Calculated properties

According to r2SCAN, CaMgZn17 in R3m, no. 160 has a mean Bader charge (Ca) of 1.34 e, a mean Bader charge (Mg) of 1.59 e and a mean Bader charge (Zn) of -0.17 e. According to r2SCAN, Ag2PdF8 in P21/c, no. 14 has a mean Bader charge (Ag) of 1.32 e, a mean Bader charge (Pd) of 1.90 e and a mean Bader charge (F) of -0.57 e. According to r2SCAN, Sc2TiCo2 in C2/c, no. 15 has a mean Bader charge (Sc) of 1.46 e, a mean Bader charge (Ti) of 0.76 e and a mean Bader charge (Co) of -1.84 e. At the r2SCAN level, Pa2AsN2 in P-3m1, no. 164 shows a mean Bader charge (Pa) of 2.30 e, a mean Bader charge (As) of -1.38 e and a mean Bader charge (N) of -1.60 e. According to r²SCAN+rVV10, K3PuZr2Te6 in C2/m, no. 12 has a mean Bader charge (K) of 0.78 e, a mean Bader charge (Pu) of 1.47 e, a mean Bader charge (Zr) of 1.71 e and a mean Bader charge (Te) of -1.20 e. At the r2SCAN level, V2Ni3 in Cmcm, no. 63 shows a mean Bader charge (V) of 0.98 e and a mean Bader charge (Ni) of -0.65 e. According to r2SCAN, Ca5Sn2 in Cccm, no. 66 has a mean Bader charge (Ca) of 1.24 e and a mean Bader charge (Sn) of -2.67 e. At the r2SCAN level, Ir4Al8B in I41/acd, no. 142 shows a mean Bader charge (Ir) of -4.04 e, a mean Bader charge (Al) of 2.02 e and a mean Bader charge (B) of 0.02 e. At the r2SCAN level, AgCuAsS4 in I-4, no. 82 shows a mean Bader charge (Ag) of 0.51 e, a mean Bader charge (Cu) of 0.66 e, a mean Bader charge (As) of 1.14 e and a mean Bader charge (S) of -0.58 e. At the r2SCAN level, Ti3Co in I-42m shows a mean Bader charge (Ti) of 0.76 e and a mean Bader charge (Co) of -2.27 e. At the r2SCAN level, CsLiMoO4 (lithium cesium molybdate) in P63, no. 173 shows a mean Bader charge (Cs) of 0.90 e, a mean Bader charge (Li) of 0.90 e, a mean Bader charge (Mo) of 2.69 e and a mean Bader charge (O) of -1.12 e. According to r²SCAN+rVV10, C9H11ClCu2O10 in Cmcm, no. 63 has a mean Bader charge (Cu) of 1.28 e, a mean Bader charge (H) of 0.48 e, a mean Bader charge (C) of 0.55 e, a mean Bader charge (O) of -1.21 e and a mean Bader charge (Cl) of -0.74 e. According to r2SCAN, Nb6WRh in I4/mmm has a mean Bader charge (Nb) of 0.35 e, a mean Bader charge (W) of -0.76 e and a mean Bader charge (Rh) of -1.32 e. At the r²SCAN+rVV10 level, BaAg2BiAs in P4/nmm, no. 129 shows a mean Bader charge (Ba) of 1.33 e, a mean Bader charge (Ag) of -0.14 e, a mean Bader charge (Bi) of -0.20 e and a mean Bader charge (As) of -0.84 e. At the r2SCAN level, Ba3Ni7B2 in R-3m shows a mean Bader charge (Ba) of 1.00 e, a mean Bader charge (Ni) of -0.32 e and a mean Bader charge (B) of -0.38 e. At the r²SCAN+rVV10 level, Ba3Al2S6 in C2/c, no. 15 shows a mean Bader charge (Ba) of 1.52 e, a mean Bader charge (Al) of 2.34 e and a mean Bader charge (S) of -1.54 e. At the r2SCAN level, Mg3Ag4Al in I4/mmm, no. 139 shows a mean Bader charge (Mg) of 1.57 e, a mean Bader charge (Ag) of -1.38 e and a mean Bader charge (Al) of 0.83 e. At the r²SCAN+rVV10 level, C18H16 in C2/c, no. 15 shows a mean Bader charge (C) of -0.03 e and a mean Bader charge (H) of 0.03 e. According to r²SCAN+rVV10, C10H10N4O6Zn in P21/c has a mean Bader charge (Zn) of 1.38 e, a mean Bader charge (C) of 0.57 e, a mean Bader charge (O) of -1.26 e, a mean Bader charge (N) of -0.71 e and a mean Bader charge (H) of 0.33 e. According to r2SCAN, WMn2Pd9 in P4/mmm, no. 123 has a mean Bader charge (W) of 1.18 e, a mean Bader charge (Mn) of 0.94 e and a mean Bader charge (Pd) of -0.34 e. At the r2SCAN level, Pd6Zn3In in P21/m, no. 11 shows a mean Bader charge (Pd) of -0.37 e, a mean Bader charge (Zn) of 0.50 e and a mean Bader charge (In) of 0.73 e. At the r2SCAN level, Mg3Ag4 in I4/mmm, no. 139 shows a mean Bader charge (Mg) of 1.45 e and a mean Bader charge (Ag) of -1.09 e. According to r2SCAN, Tm2Cu2In in P4/mbm, no. 127 has a mean Bader charge (Tm) of 1.50 e, a mean Bader charge (Cu) of -1.14 e and a mean Bader charge (In) of -0.73 e. According to r2SCAN, Ni2Pt6Al in P42/mnm, no. 136 has a mean Bader charge (Ni) of 0.43 e, a mean Bader charge (Pt) of -0.52 e and a mean Bader charge (Al) of 2.27 e.